Within hybrid DFT (HSE06), N on O's site next to Sc on Hf's site in monoclinic HfO2 (P21/c) (remark: N_O–Sc_Hf(+4) has rearranged away from the named sites; the host may rearrange around N_O(+6); N_O(+6) may not be converged; the host may rearrange around Sc_Hf(+1)) is found to have a binding energy (positive if they attract) (Fermi level at the host's own trapped hole's level) of 1.15 eV.